[RPBE//rev-vdW-DF2] CH2CH(ads) → CH2C(ads) + H(ads) on the Ru(0001) surface: reaction barrier measured from the adsorbed reactant = 0.11 eV
[r2SCAN+rVV10//rev-vdW-DF2] reaction Mo(EtCp)2* → Mo(cyclo[C(CHCH3)CHCHCHCH])(EtCp)* + H* on Mo(110) (remark: the same calculation in rev-vdW-DF2 missed its lab check): reaction barrier measured from the adsorbed reactant = 0.57 eV
[r2SCAN+rVV10//rev-vdW-DF2] reaction Rh(hfac)(CO)2* → Rh(CF3C(O)CC(CF3)O)(CO)2* + H* on Rh(211), hfac: hexafluoroacetylacetonate (remark: the same calculation in rev-vdW-DF2 missed its lab check; the slab's lower magnetic state isn't used): reaction barrier measured from the adsorbed reactant = 1.25 eV, transition-state level on the energy profile, with the gas-phase reactant as zero = -3.41 eV
[RPBE//rev-vdW-DF2] the reaction Ir(acac)(CO)2* → Ir(acac)(CO)* + CO* on Ir(211), acac: acetylacetonate (remark: the top lies below the separated reactants or products): reaction barrier measured from the adsorbed reactant = -0.01 eV, transition-state level on the energy profile, with the gas-phase reactant as zero = -1.99 eV